Ta2MoH2 (Imm2) was studied in r2SCAN, where its formation energy from the elements equals -0.15 eV atom⁻¹.
Hf6Al7 (R-3m) was studied in r2SCAN, where its formation energy from the elements equals -0.49 eV atom⁻¹.
Experimentally, VO (Fm-3m) has a formation enthalpy of -100 kcal/mol, or -2.17 eV/atom (298 K). vanadium monoxide (P63/mmc) was studied in r2SCAN, where its formation energy from the elements equals -2.22 eV atom⁻¹.
KMnAs (P4/nmm) was studied in r2SCAN+rVV10, where its formation energy from the elements equals -0.69 eV atom⁻¹.
Within r2SCAN+rVV10, Mg2Pd (I4/mmm) is found to have a formation energy from the elements of -0.49 eV atom⁻¹.
Within HSE06, Ruddlesden–Popper Ba3Sn2O7 is found to have a formation energy from the elements of -2.34 eV atom⁻¹.
Within r2SCAN, CoSc7Cl12 (R-3) is found to have a formation energy from the elements of -2.08 eV atom⁻¹.
Bi(BF4)F2 (Cm) was studied in r2SCAN+rVV10, where its formation energy from the elements equals -2.82 eV atom⁻¹.
Within PBE, LuAsO4 (Cmcm) is found to have a formation energy from the elements of -2.25 eV atom⁻¹.
KMo3O9 (C2/m) was studied in r2SCAN+U, where its formation energy from the elements equals -1.87 eV atom⁻¹.
Within r2SCAN, TiOF2 (P3121) is found to have a formation energy from the elements of -3.56 eV atom⁻¹.
Within r2SCAN, AgIr2S4 (P2/m) is found to have a formation energy from the elements of -0.33 eV atom⁻¹.
Within r2SCAN, TaIr2B2 (Cc) is found to have a formation energy from the elements of -0.54 eV atom⁻¹.
Be (P63/mmc) was studied in r2SCAN, where its formation energy from the elements equals 0.08 eV atom⁻¹.
Ra3Ir4Ge4 (I-43m) was studied in r2SCAN, where its formation energy from the elements equals -0.43 eV atom⁻¹.
RbWSbO6 (Ima2) was studied in r2SCAN, where its formation energy from the elements equals -2.08 eV atom⁻¹.